Simulation summary

With DFT-r2SCAN, we obtain for a random substitutional alloy of Sr<sub>0.875</sub>Ba<sub>0.125</sub>Cu<sub>2</sub>O<sub>2</sub> (I4<sub>1</sub>/amd, no. 141) a heat of mixing of 1.2 meV atom⁻¹, an Ω (regular solution model) of 0.053 eV per shared site, a theoretical density of 5.67 g/cm3 and an excess volume relative to Vegard's law of 0.0 %.

Calculations on O<sub>3</sub>RuSr (100) (C2/m, no. 12) (O-terminated, with Sr beneath) with DFT-r2SCAN yield a surface energy per unit area of 0.82 J/m2.

With DFT-HSE06, we obtain for Se on Sb's site in anti-Ruddlesden-Popper Ca4Sb2O (I4/mmm) a (0/+1) CTL above the VBM of 1.54 eV and a (0/+1) CTL below the CBM of 0.00 eV.

With DFT-r2SCAN, we obtain for a F atom occupying an O lattice site neighboring a B atom occupying a Be lattice site in alpha-BeO (remark: B_Be–F_O(-3) can rearrange into a lower defect; B_Be–F_O can rearrange into a lower defect) a (−3/−2) CTL above the VBM of 7.24 eV.

Calculations on the (101) surface of La4Ni3O10 (I4/mmm) (ending in NiO over O, NiO, O and La and, on the other side, ending in O over NiO, O and La) with DFT-r2SCAN yield a γ<sub>avg</sub> of 1.39 J/m2 and a half the trace of the mean surface stress tensor (tensile positive) of 1.6 N/m.

Calculations on PdV2Se2S4 (C2/m) with r2SCAN+rVV10 yield an exfoliation energy of 25.2 meV/Å^2, an exfoliation energy of 79 meV atom⁻¹, a monolayer density of states at the Fermi level of 0.21 per eV per atom, a band overlap energy of an isolated layer of 0.55 eV and a Φ<sub>monolayer</sub> of 5.49 eV.

Calculations on an O atom occupying an As lattice site in As<sub>4</sub>Be<sub>2</sub>SiSn (I-4, no. 82) (at the defect's most favorable μ limit) with r2SCAN with HSE06 band edges yield a formation energy (charge +1, Fermi level at VBM) of 3.09 eV, a formation energy (charge 0, Fermi level at VBM) of 3.37 eV and a formation energy (charge -1, Fermi level at VBM) of 4.00 eV.

Calculations on O interstitial migration in AlAs (zinc-blende, q=0) with RPA+ on HSE06's orbitals (remark: The program warned of excitonic_instability at the lowest form or on the highest hop, so an electronic state may not be the lowest) yield a three-dimensional diffusion barrier of 1.51 eV.